compound & space group & case & method & remark & result \\
\hline
WGeSi & I4mm & - & PBE & - & DOS within ~0.4 eV of E_F 0.211 states/eV per atom \\
LaYSc2O6 & P-6m2 & 2 + 2 superlattice & PBE & - & mass density 4.738 g/cm³; nearest-neighbor distance averaged over all atoms 2.127 Å; a-axis length 3.676 Å; cell length c 24.78 Å; mean bond length at the Y site for 6-fold coordination 2.331 Å; mean bond length at the La site for 6-fold coordination 2.403 Å \\
GaSb & - & 2D sheet, two monolayers stacked with a 180° twist, antimony above gallium & r²SCAN+D3(BJ) & - & DOS within ~0.2 eV of E_F 0.387 states/eV per atom; bilayer binding energy 0.424 J/m^2 \\
CdZnMg4As4 & P-4m2, No. 115 & superlattice period 1 + 1 & PBE & - & DOS within ~0.4 eV of E_F 0.154 states/eV per atom \\
NiPt2Co & Pmmm, No. 47 & - & PBEsol & - & mass density 16.38 g/cm³; nearest-neighbor distance averaged over all atoms 2.613 Å; a-axis length 2.666 Å; lattice parameter b 3.620 Å; cell length c 5.336 Å; mean bond length at the Co site for 12-fold coordination 2.631 Å \\
Al2VTaSc2As2 & Pm, No. 6 & superlattice period 2 + 2 & optB86b-vdW & doubtful: it includes the strain energy of another functional's geometry & ΔE_f -0.4 eV/atom \\
InGaSeS & P21 & 2 + 2 superlattice & PBE & doubtful: it includes the strain energy of another functional's geometry & ΔE_f -0.5 eV/atom \\
PtPdGeSi & Pc, No. 7 & superlattice period 2 + 2 & r²SCAN & - & DOS within ~0.4 eV of E_F 0.269 states/eV per atom \\
In2CuNaI8 & P3m1, No. 156 & superlattice period 1 + 1 & PBE+D3(BJ) & - & ΔE_f -0.7 eV/atom \\
Mg2Zn2S3Te & Pmm2 & - & PBE+D3(BJ) & - & harmonic mean of the directional hole effective masses 0.586 m_0 \\
MoTe2 & - & 2D sheet, double layer, 180° relative rotation, Te facing a hollow of the other layer & HSE06@PBE & - & EA 3.5 eV \\
Sb2STeI2 & Pmn21 & - & PET-MAD-S 1.6+D3(BJ) (machine-learned potential) & - & average volume per atom 33 Å3/atom \\
CdHgAs4 & F222 & 1 + 1 superlattice & PBEsol & - & ΔE_f 0.0 eV/atom \\
GaTe & - & 2D sheet, double layer, 180° relative rotation, Te facing a hollow of the other layer & PBE0@PBE & - & ionization potential (IP) 5.4 eV \\
Al2B2N2AsP & P3m1, No. 156 & superlattice period 1 + 1 & PBEsol & - & m_e* 0.27 m_0 \\
CdCaCl4 & C2/m, No. 12 & - & SevenNet-0+D3(BJ) (machine-learned potential) & - & isotropic shear modulus μ (Hill approximation) 10.40 GPa; Hill Young's modulus E_H 26.79 GPa; highest Gamma-point phonon wavenumber of the calculated cell 241.0 1/cm \\
rock-salt MgSe & Fm-3m & - & PBE & - & average volume per atom 21 Å3/atom \\
BaSrTi2O6 & Pmm2 & 1 + 1 superlattice & MACE-MPA-0 (machine-learned potential) & - & average volume per atom 13 Å3/atom \\
GeBi2Te4 & - & 2D sheet, bilayer, parallel stacking, Te over Te & HSE06@PBE & - & computed minimum vertical band gap 1.356 eV \\
Ru2Pt2GeSi3 & Pm & - & WC & - & DOS within ~0.4 eV of E_F 0.243 states/eV per atom \\
Au3Ag3Li2 & P-6m2, No. 187 & superlattice period 1 + 1 & r²SCAN & - & DOS within ~0.4 eV of E_F 0.255 states/eV per atom \\
alpha-ThSi2-type LaGe2 & I41/amd & - & PBE & - & ΔE_f -0.7 eV/atom \\
NiPdPtMn & Pmmm, No. 47 & - & PBEsol & - & DOS within ~0.4 eV of E_F 0.936 states/eV per atom; spin polarisation near the Fermi level 12.76 %; largest local magnetic moment (spin contribution) 3.493 μB \\
InSe & - & 2D sheet, bilayer, parallel stacking, Se above a hollow site & PBE+D3(BJ) & - & EA 4.6 eV \\
MgZnPI & Pm & 1 + 1 superlattice & GLLB-SC & doubtful & harmonic mean of the directional hole effective masses 0.416 m_0 \\
SiGeN2O & Cm, No. 8 & superlattice period 2 + 2 & PBE & - & harmonic mean of the directional hole effective masses 2.849 m_0 \\
WS2 & - & 2D sheet, bilayer, parallel stacking, S over S & HSEsol & - & computed bandgap 2.2 eV \\
Bi2SSe2 & - & sheet, two layers, turned 180°, Se over Bi & r²SCAN+rVV10 & - & ionization potential (IP) 5.9 eV \\
WTe2 & - & 2D sheet, double layer, 180° relative rotation, Te facing a hollow of the other layer & HSE06 & - & computed minimum vertical band gap 1.623 eV \\
PtSe2 & - & 2D sheet, 2L, θ = 0°, Se aligned over a deeper Se atom & LDA & doubtful: the gap is so narrow that the bands may be crossed or inverted & computed bandgap 0.1 eV \\
NiV6Si & P-4m2, No. 115 & superlattice period 2 + 2 & LDA & doubtful: it includes the strain energy of another functional's geometry & ΔE_f -0.3 eV/atom \\
AlIn2As2Sb & Imm2, No. 44 & - & PBE & - & mass density 4.925 g/cm³; nearest-neighbor distance averaged over all atoms 2.636 Å; a-axis length 4.360 Å; lattice parameter b 4.396 Å; cell length c 18.58 Å; mean bond length at the In site for 4-fold coordination 2.718 Å \\